First-principles data

Task: estimate the DFT-r2SCAN result for the (010) surface plane of RhPtGe2 [Pmn2_1] (d_slab = 16.6 Å).
Answer: work function φ 4.8 eV

Q: What does DFT-r2SCAN give for the (101) surface plane of Sc3CuAl2 [P4/mmm] (d_slab = 15.3 Å)?
A: The work function φ is 3.7 eV.